1. Sb2POCl [P4/nmm], (1 0 0) face, 7.8 Å thick layer: PBE ionization potential (IP) 4.73 eV
2. In2ZnTe2Se2 [Fmm2]: rSCAN (remark: doubtful: it includes the strain energy of another functional's geometry) formation energy per atom -0.61 eV atom⁻¹
3. silver subfluoride (Ag2F) [P-3m1]: AM05 DOS within ~0.4 eV of E_F 0.127 states/eV per atom
4. Ni2HfSi2 [I4/mmm], substitutional Ti impurity at the Hf site, substituted fraction x = 1/5: PBEsol length of lattice vector a 3.687 Å, lattice constant c 9.650 Å, mean dopant–neighbour distance over the 16 closest atoms 2.937 Å, change in average atomic volume -0.748 %